DFT results

Ta in bcc W at the Σ = 3 symmetric tilt boundary, GB plane (112), rotation axis [1-10], one solute per 0.74 nm² of boundary area by DFT-r2SCAN (remark: not checked against measurements) => E_seg^FS (substitutional site in bulk W → most stable site on either fracture surface, negative = bound) -0.12 eV